{"formula": "orthorhombic TiSi", "sg": "Pnma", "case": "He at a vacancy trap on the Ti sublattice, helium with 7 Si and 6 Ti in its coordination shell", "xc": "DFT-r2SCAN", "He vibrational energy ħω (lowest of three modes, frozen host lattice) [meV]": 58, "intermediate ħω of the three localized He modes in a rigid host lattice [meV]": 58, "energy of the highest of the three local vibrational modes of He in a frozen host lattice [meV]": 67}